DFT results

RbAlF4 (space group Pmmn) / hybrid DFT (HSE06) / calculated E_gap 9.58 eV
Bi8Ca3Pd4 (space group #55) / r²SCAN+rVV10 / unscreened intraband plasma energy 3.33 eV / minimum principal-axis bare plasma energy ħω_p,min 2.49 eV / first (lowest) plasmon energy 13.80 eV / LSPR quality factor −ε′/ε″ (λ = 633 nm) 0.40 / solar-weighted absorptance of an optically thick sample 38 % / luminous transmittance T_lum for a 10 nm thin film 28 %
Co2FeGe2 (space group #51) / DFT (r2SCAN) / zz component of the Fe electric-field-gradient tensor in its principal axis system -7.52 ×10²¹ V/m² / Fe quadrupolar asymmetry parameter ηQ 0.99
Sc4Ru2Sn5 (space group P2/m) / DFT (r2SCAN) / hyperbolic spectral bandwidth Δ(ħω) 0.00 eV / avg. Im ε_inter for λ from 800 to 2500 nm 45
RbSO2F (space group P21/m) / DFT (r2SCAN) / density-of-states mass of conduction electrons 5.9 m₀ / effective density of states in the conduction band at 300 K 3.6e+20 cm^-3 / energy difference between the first and second conduction bands 0.00 eV / mh* 4.8 m₀ / m*_DOS,h 7.7 m₀ / hole effective density of states (Nv) at 300 K 5.4e+20 cm^-3
F6KRbTe (space group #143) / r²SCAN shifted to the HSE06 gap / real part of the refractive index at 589 nm with the electric field perpendicular to c 1.61 / real part of the refractive index for E ∥ c at 589 nm 1.53
BaS2O7 (space group P-1) / DFT (r2SCAN) / hole effective mass along a 1.5 m₀ / hole effective mass at 34° from the c axis 33 m₀
CoF8GaLi2 (space group #65) / r²SCAN+U / shortest Co–F distance 1.82 angstrom / shortest Ga–F distance 1.84 angstrom / shortest Li–F distance 1.96 angstrom